According to rev-vdW-DF2, the band of the Hf-Cl stretch of Cl bonded to Hf (one mode per cell) at the reacting site after the step O-HfCl3* + H2 → O-HfHCl2* + HCl (earlier: HfCl4 binds at O-H and loses Cl as HCl) on α-cristobalite SiO2(101) with 4.9 single silanols per nm² (1.6 nm² cell) (remark: such values missed their lab check in r2SCAN+rVV10; the product may have lower forms) has a harmonic wavenumber of 373 cm-1.